First-principles data

| formula | case | theory | remark | result |
|---|---|---|---|---|
| gaseous SnMe3(OSiH3) | name: trimethyl(siloxo)tin | G0W0@ωB97X-D3(BJ)//ωB97X-D3(BJ) | not checked against measurements | binding energy of the occupied level numbered 8 from the HOMO, degenerate sets counted once 15.7 eV; binding energy of the occupied level numbered 9 from the HOMO, degenerate sets counted once 17.7 eV; binding energy of the occupied level numbered 10 from the HOMO, degenerate sets counted once 22.3 eV; binding energy of the occupied level numbered 11 from the HOMO, degenerate sets counted once 22.7 eV; binding energy of the occupied level numbered 12 from the HOMO, degenerate sets counted once 29.1 eV |
| gaseous TeHPh | name: hydrido(phenyl)tellurium | G0W0@ωB97X-D3(BJ)//ωB97X-D3(BJ) | not checked against measurements | binding energy of the occupied level numbered 8 from the HOMO, degenerate sets counted once 14.7 eV; binding energy of the occupied level numbered 9 from the HOMO, degenerate sets counted once 15.2 eV; binding energy of the occupied level numbered 10 from the HOMO, degenerate sets counted once 15.6 eV; binding energy of the occupied level numbered 11 from the HOMO, degenerate sets counted once 17.2 eV; binding energy of the occupied level numbered 12 from the HOMO, degenerate sets counted once 18.9 eV; binding energy of the occupied level numbered 13 from the HOMO, degenerate sets counted once 19.8 eV |
| gaseous InMe2(nBu) | name: butyldimethylindium | G0W0@ωB97X-D3(BJ)//ωB97X-D3(BJ) | not checked against measurements | binding energy of the occupied level numbered 8 from the HOMO, degenerate sets counted once 14.4 eV; binding energy of the occupied level numbered 9 from the HOMO, degenerate sets counted once 14.7 eV; binding energy of the occupied level numbered 10 from the HOMO, degenerate sets counted once 16.0 eV; binding energy of the occupied level numbered 11 from the HOMO, degenerate sets counted once 19.0 eV; binding energy of the occupied level numbered 12 from the HOMO, degenerate sets counted once 20.3 eV; binding energy of the occupied level numbered 13 from the HOMO, degenerate sets counted once 21.3 eV |
| gaseous MeCH=NH | name: ethanimine | G0W0@ωB97X-D3(BJ)//ωB97X-D3(BJ) | not checked against measurements | binding energy of the occupied level numbered 8 from the HOMO, degenerate sets counted once 23.9 eV; binding energy of the occupied level numbered 9 from the HOMO, degenerate sets counted once 28.5 eV |